Simulation summary

1. TiV3Co2Pd2Si4 in Pm: SevenNet-l3i5 (machine-learned potential) transverse sound velocity vt of the polycrystalline aggregate 3.043 km/s, θD from the mean sound velocity 430.3 K
2. Al4P3As in R3m: PBEsol transverse sound velocity vt of the polycrystalline aggregate 4.028 km/s, θD from the mean sound velocity 483.6 K